Formula	Space group	Functional	Result
BaSn2I6	P-31m	r2SCAN+rVV10	volume 45.7 Å³ per atom
Li4Y3Pd4Sb4	P-43m	a learned potential, at 300 K with vibrations, on a structure that the potential relaxed and DFT didn't	volume at 300 K with vibrations by a learned potential 19.26 Å³ per atom
BaPdAs	P-6m2	r2SCAN+rVV10	formation energy -1.07 eV per atom
KMgP	P4/nmm	r²SCAN	electronic permittivity by r2SCAN 5.34
VNiSb	P6_3/mmc	r²SCAN	share of sunlight that a flat surface absorbs 46 %; plasmonic quality −ε1/ε2 at 633 nm 0.00; reflectance at 633 nm 48 %; transmittance of daylight through a film 10 nm thick 24 %; contrast of the reflectance between polarisations at 633 nm 4 points; mean ε2 of the transitions between bands from 800 to 2500 nm 31.1
MgPdGa	Pnma	r²SCAN	bulk modulus 92 GPa
PdAu3Zn4	Im-3m	r²SCAN	density 13.11 g/cm³; energy above competing phases 8 meV/atom; cohesive energy 2.85 eV/atom; states at Fermi level 0.26 per eV per atom
Heusler Cu2ZnAl	-	r²SCAN	volume 12.6 Å³ per atom
NaTe2O6	C2/m	r²SCAN	theoretical least direct gap 1.17 eV
Zr2Ge2SbTe	P4mm	PBEsol	phonon-limited resistivity at 300 K along the best direction 20.87 μΩ cm; ratio of the highest to the lowest resistivity by direction 5.90; phonon-limited resistivity at 77 K by Ziman's formula 4.42 μΩ cm; rise of the phonon-limited resistivity with temperature at 300 K 0.36 % per K; Drude lifetime of the electrons at 300 K 14.1 fs; plasma energy in PBEsol 3.46 eV
Li2MgGa	F-43m	r2SCAN, from the Fermi surface	mean plasma frequency 6.49 eV
KInH3	Pm-3m	r²SCAN	density 3.48 g/cm³; cohesive energy 2.09 eV/atom; states at Fermi level 0.121 per eV per atom
Cu2PdWTe4	P-42m	HSE06	theoretical least direct gap 1.31 eV
Mg2MnSbN	P4/mmm	r2SCAN, averaged at 300 K	mean hole mass 0.48 mₑ
K4Hf3Se14	C2/c	r2SCAN+rVV10	bulk modulus 22 GPa
HfVAl5Si	Pmm2	PBE	density 5.23 g/cm³; energy above competing phases 49 meV/atom; cohesive energy 4.50 eV/atom; states at Fermi level 0.30 per eV per atom
Na3WO3N	Pmn2_1	r²SCAN	volume 15.8 Å³ per atom
LiBeAs	P4/nmm	r²SCAN	electronic permittivity by r2SCAN 8.08
TcRh4	R-3m	PBEsol	phonon-limited resistivity at 300 K along the best direction 7.23 μΩ cm; ratio of the highest to the lowest resistivity by direction 2.38; phonon-limited resistivity at 77 K by Ziman's formula 1.08 μΩ cm; rise of the phonon-limited resistivity with temperature at 300 K 0.373 % per K; Drude lifetime of the electrons at 300 K 8.9 fs; plasma energy in PBEsol 7.83 eV
Ti2CdC MAX phase	-	r²SCAN	density 6.13 g/cm³; energy above competing phases 14 meV/atom; cohesive energy 5.14 eV/atom; states at Fermi level 0.46 per eV per atom
LiMg2InTe3	P3m1	r2SCAN+rVV10	net magnetic moment 0.00 μB per atom
BaMg3Ge2	P4/nmm	HSE06 with spin-orbit coupling	band gap by HSE06 with spin-orbit coupling 0.00 eV; inversion energy by HSE06 (negative if inverted) -0.27 eV
La2NiIrSi2	Imm2	PBEsol	theoretical band gap 0.00 eV
SmPtSn	Pnma	r²SCAN	volume 22.6 Å³ per atom